Calculated properties

## Mg₄WSiO₈ (P3m1, No. 156)
r2SCAN results
theoretical density: 4.701 g/cm^3
average nearest-neighbor distance: 1.849 Å
a: 5.955 Å
unit cell dimension c: 5.027 Å
average distance from the W site to its 4 nearest neighbors: 1.927 Å

## TaWSe₄ (P6̄m2, No. 187)
PBE+D3(BJ) results
atomic volume: 20.5 A^3/atom

## cubic perovskite cesium magnesium fluoride, -3% uniaxial strain along [111]
PBE+D3(BJ) results
atomic volume: 14.7 A^3/atom

## SnSi₅Ge₆ (C2, No. 5), -2% biaxial strain in the (010) plane
PBEsol results
total energy per atom referenced to zero strain: 7.929 meV atom⁻¹
half-trace of the in-plane stress tensor (compression negative): -2.923 GPa

## WSiC₂ (Cm, No. 8), -0.8% biaxial strain in the (001) plane
r2SCAN results
maximum first-shell bond length around silicon: 1.943 Å
lattice strain Δd/d0 of the (001) planes: 0.433 %

## FeCoW₂O₈ (P2, No. 3), +2% biaxial strain in the (001) plane
MACE-MPA-0 (machine-learned potential) results
atomic volume: 12.1 A^3/atom

## TiHf₂C₂N (I4mm, No. 107)
MACE-MPA-0 (machine-learned potential) results
remark: without LO-TO splitting
highest optical phonon frequency at Γ: 648 cm-1

## ordered Ge₀.₁₂₅Si₀.₈₇₅ (P4̄3m, No. 215)
SCAN results
remark: without LO-TO splitting
highest optical phonon frequency at Γ: 509 cm-1

## Cs₂AgSbF₆ (Fm3̄m, No. 225)
CHGNet 0.3.0 (machine-learned potential) results
atomic volume: 20.5 A^3/atom

## ordered In₀.₅Ga₁.₅O₃ (Cm, No. 8), +1% biaxial strain in the (010) plane
PBEsol results
a: 11.58 Å
b: 3.163 Å
unit cell dimension c: 6.817 Å
theoretical density: 5.892 g/cm^3
average nearest-neighbor distance: 1.885 Å
shortest bond length from Ga to its first coordination sphere: 1.793 Å

## Sc₂GaAlO₆ (Cm, No. 8), at 2.5 GPa
PBE results
maximum first-shell bond length around scandium: 2.354 Å
relative volume variation: -2.052 %

## CoAgCu6 (P4/mmm), -1% biaxial strain in the (001) plane
SevenNet-0 (machine-learned potential) results
total energy per atom referenced to zero strain: 0.813 meV atom⁻¹
half-trace of the in-plane stress tensor (compression negative): -1.062 GPa

## A15 V₃Au (Pm3̄n, No. 223)
PET-OMat-S (machine-learned potential) results
formation energy per atom: -0.06 eV per atom

## ordered Cd₀.₅Zn₀.₅O (P4̄m2, No. 115)
LDA results
atomic volume: 13.4 A^3/atom

## NiW3 (Fm-3m)
SevenNet-0 (machine-learned potential) results
atomic volume: 15.0 A^3/atom

## Hf₂ZrTiO₈ (Pm, No. 6), -2.4% uniaxial strain along [001]
PBEsol results
maximum first-shell bond length around zirconium: 2.302 Å
average transverse strain: 0.897 %